Simulation summary

Crystal; Case; Theory; Cu-centred 3d character of the orbital holding the additional electron in the structurally relaxed anion [%]; O-centred 2p character of the orbital holding the additional electron in the structurally relaxed anion [%]; C-centred 2p character of the orbital holding the additional electron in the structurally relaxed anion [%]; Root-mean-square (RMS) radius of the orbital occupied by the extra electron in the geometry-optimized anion [Å]
gaseous Cu(thd)2; name: bis(2,2,6,6-tetramethyl-3,5-heptanedionato)copper; ωB97M-V//ωB97X-D3(BJ); 75; 17; 5; 1.4